Computed values

According to AMSET (on r2SCAN's bands), PbSn6GeS8 (Pm) has a mobility of electrons in the cell of 142.9 cm²/(V s) and a mobility of holes in the cell of 31.3 cm²/(V s).